Formula  Symmetry  System  Functional  Remark  Result
Ca2Ir4NiP3  P-4m2, No. 115  -  DFT-HSE06  -  DOS within ~0.4 eV of EF 0.412 states/eV per atom
Mg5Ag6Al  C2/m, No. 12  Mg_Ag⁰ center (next to 6 Ag, 2 Al and 6 Mg), cell size N_atoms = 24  DFT-HSE06  -  DOS within ~0.4 eV of EF 0.239 states/eV per atom
V2Fe3Si  P63/mmc  Nb substituting for V, 1 in 12  DFT-PBEsol  -  DOS within ~0.4 eV of EF 1.155 states/eV per atom; degree of spin polarisation around EF -0.26 %; cell spin magnetic moment 26.91 Bohr magnetons; largest single-site spin moment (m_max) 1.417 Bohr magnetons
Ti3O4  I4/mmm, No. 139  -  DFT-HSE06  doubtful: the cells may differ in a second way, such as a distortion that only some of them made, so their differences needn't come from the stated change  DOS within ~0.4 eV of EF 0.235 states/eV per atom
LaNiBi  P63/mmc  -  rVV10  -  DOS within ~0.4 eV of EF 0.579 states/eV per atom
Co2ZnSi  Fm-3m  Ni substituting for Si, 1 in 8  DFT-PBEsol  doubtful: the average over energy may be far from the value at the Fermi level itself, and can even change the other way  DOS within ~0.4 eV of EF 0.633 states/eV per atom
NbMo15  Pm-3m, No. 221  Nb_Mo⁰ center (site 4 of 4), cell size N_atoms = 32  DFT-PBEsol  -  DOS within ~0.4 eV of EF 0.577 states/eV per atom
ScIrO4  P2_1/c, No. 14  -  optB86b-vdW  -  DOS within ~0.4 eV of EF 0.590 states/eV per atom
La2YGaN  P4/mmm, No. 123  -  DFT-PBEsol  -  DOS within ~0.4 eV of EF 0.524 states/eV per atom
SrIr2O6  P-31m, No. 162  Rh_Ir center, 1/6 substitution  MS0  -  DOS within ~0.4 eV of EF 0.524 states/eV per atom; degree of spin polarisation around EF -12.97 %; cell spin magnetic moment 4.637 Bohr magnetons; largest single-site spin moment (m_max) 0.783 Bohr magnetons
La2Cu3PtGe4  P-4m2, No. 115  V_La⁰ center, cell size N_atoms = 30  DFT-PBEsol  -  DOS within ~0.4 eV of EF 0.483 states/eV per atom
CoPt4Ni2Cu  P4mm, No. 99  Mn_Ni center (site 2 of 2), dopant: Mn, 25%  DFT (LDA)  -  DOS within ~0.4 eV of EF 1.190 states/eV per atom; degree of spin polarisation around EF -11.21 %; cell spin magnetic moment 9.675 Bohr magnetons; largest single-site spin moment (m_max) 2.939 Bohr magnetons
ordered Sn0.25Ge0.6875Si0.0625  P3m1, No. 156  Bi_Sn center (site 3 of 4), 1/12 substitution  DFT-HSE06  -  DOS within ~0.4 eV of EF 0.152 states/eV per atom
L12 titanium trialuminide  -  Cd_Ti center, dopant: Cd, 11.1%  DFT-PBEsol  -  DOS within ~0.4 eV of EF 0.508 states/eV per atom
HfW2  P6_3/mmc, No. 194  -  SCAN+rVV10  -  DOS within ~0.4 eV of EF 0.512 states/eV per atom
CuMnRhSe4  Imma, No. 74  -  DFT-r2SCAN  not the ground state  DOS within ~0.4 eV of EF 0.370 states/eV per atom; degree of spin polarisation around EF 49.01 %; largest single-site spin moment (m_max) 3.595 Bohr magnetons
MgY2AlN  P4/mmm, No. 123  Mg_Y⁰ center, cell size N_atoms = 40  DFT (LDA)  -  DOS within ~0.4 eV of EF 0.298 states/eV per atom
Ti3SnC  Cmcm, No. 63  Sn_C⁰ center, cell size N_atoms = 30  HISS  doubtful: the average over energy may be far from the value at the Fermi level itself, and can even change the other way  DOS within ~0.4 eV of EF 0.444 states/eV per atom
La6In2Al  P31m  neutral In vacancy, 27-atom cell  DFT-r2SCAN  -  DOS within ~0.4 eV of EF 1.181 states/eV per atom
Nb2W2S5Se3  Pm, No. 6  Cl_S center (site 2 of 5), 1/10 substitution  r²SCAN+D3(BJ)  -  DOS within ~0.4 eV of EF 0.398 states/eV per atom
PuZn2  Fd-3m, No. 227  W_Pu center, 1/8 substitution  DFT-HSE06  -  DOS within ~0.4 eV of EF 0.502 states/eV per atom; degree of spin polarisation around EF 9.64 %; cell spin magnetic moment 41.31 Bohr magnetons; largest single-site spin moment (m_max) 5.366 Bohr magnetons
Mg3Zn8Ga  Cm  -  HSEsol  -  DOS within ~0.4 eV of EF 0.244 states/eV per atom
Chevrel phase CaMo6S8  -  -  rev-vdW-DF2  -  DOS within ~0.4 eV of EF 0.541 states/eV per atom
V4CrMn3  P4/mmm, No. 123  W_Cr center, 1/4 substitution  BEEF-vdW  doubtful: the average over energy may be far from the value at the Fermi level itself, and can even change the other way  DOS within ~0.4 eV of EF 0.603 states/eV per atom
V3Ga2N  P4_132, No. 213  O_N center, 1/4 substitution  DFT-r2SCAN  -  DOS within ~0.4 eV of EF 0.637 states/eV per atom
Hf4SSe3Te4  Pm, No. 6  Ta_Hf center (site 3 of 4), 1/8 substitution  rVV10  -  DOS within ~0.4 eV of EF 0.304 states/eV per atom
antiperovskite Ni3InN  -  -  r²SCAN+SOC  -  DOS within ~0.4 eV of EF 0.392 states/eV per atom
InBi  P4/nmm  Lu substituting for In, 25% Lu  LDA (VWN)  -  DOS within ~0.4 eV of EF 0.515 states/eV per atom
Ag3Al5  P3m1, No. 156  Zn_Ag center (site 2 of 6), dopant: Zn, 16.7%  DFT-r2SCAN  -  DOS within ~0.4 eV of EF 0.336 states/eV per atom
SrMg2Pd  Cmcm, No. 63  -  rev-vdW-DF2  -  DOS within ~0.4 eV of EF 0.529 states/eV per atom
CsCl-type ruthenium aluminide  -  Cd_Ru center, 1/16 substitution  HSEsol  -  DOS within ~0.4 eV of EF 0.455 states/eV per atom
Zr3Ti3NiSb2  P31m, No. 157  Ag_Ti center, 1/9 substitution  DFT-HSE06  -  DOS within ~0.4 eV of EF 0.563 states/eV per atom